Calculated properties

monoclinic S5TaTeZr2 (space group Cm, #8), (001) biaxial strain, ε = +1% by r2SCAN+D3(BJ) -> near-Fermi-level density of states (DOS, window half-width ≈ 0.2 eV) 0.385 states/eV per atom, energy relative to the unstrained structure 2.095 meV atom⁻¹, direction-averaged in-plane stress σip (positive for tension) 1.438 GPa
monoclinic tritin tetroxide (space group P2_1/c, #14), (100) biaxial strain, ε = -1.5% by rev-vdW-DF2 -> volume per atom 16 Å3/atom
monoclinic AlGa3N2P2 (space group Pm, #6) by PET-OMat-S (machine-learned potential) -> isotropic shear modulus μ (Hill approximation) 64.97 GPa, E_Hill 161.0 GPa, Poisson's ratio (Hill) 0.239, hardness (Vickers, empirical estimate) 9.810 GPa, longitudinal wave speed cL in a polycrystal 6.630 km s⁻¹, transverse sound velocity vt of the polycrystalline aggregate 3.882 km s⁻¹
trigonal N2Na2Ti (space group P-3m1, #164) by GAM -> volume per atom 15 Å3/atom